First-principles data

Crystal	Case	Theory	Remark	Electron affinity [eV]
yttrium triiodide	2D sheet	hybrid DFT (HSE06)	-	3.1
tin dichloride	2D sheet, with the lattice vectors of PbCl₂	HSE03	-	4.2
ScSbSeTe2	sheet, +1.2% biaxial strain in its plane	hybrid DFT (HSE06)	doubtful	4.9
Sb₂Te₂S	2D sheet	HSEsol	-	4.3
copper difluoride	2D sheet	hybrid DFT (HSE06)	-	5.0
Si₃H	2D sheet, both in-plane lattice constants changed by +2%	hybrid DFT (HSE06)	-	3.7
Sb₃GaSe₄Te₂	2D sheet, both in-plane lattice constants changed by +1%	DFT (PBEsol)	doubtful	4.7
KBiCl₄	2D sheet	DFT (LDA)	-	5.0
AsSbSTe2	sheet, +1.6% biaxial strain in its plane	DFT (LDA)	doubtful	5.3
PbPS₃	2D sheet	HSE06@PBE	-	3.6
CoBrCl	2D sheet, both in-plane lattice constants changed by +1.5%	PW91	-	6.0
AgInI₂	2D sheet, -0.8% uniaxial strain along the shortest lattice vector	DFT (PBE)	-	3.4